- orthorhombic AlMo$_{2}$Nb [Ama2]: r2SCAN+rVV10 highest nuclear quadrupole resonance frequency of ⁹³Nb 14.87 MHz
- Yb3Rh3Ga8 [Immm]: DFT-PBEsol direction-averaged CLTE (PBEsol, full QHA, T = 300 K) 15.9 10⁻⁶/K, proportion of the expansion from γ > 0 modes offset by γ < 0 modes at room temperature in PBEsol 0.0 %, mean linear CTE mismatch vs 21 × 10⁻⁶/K at room temperature (PBEsol) 6.4 10⁻⁶/K
- monoclinic VLiRb$_{2}$O$_{4}$ [Cc]: r2SCAN+rVV10 formation energy from the elements -2.45 eV/atom
- orthorhombic RbLiPdAs2 [#63]: DFT-r2SCAN (remark: without LO-TO splitting) ω$_{max}$(Γ) 291 cm-1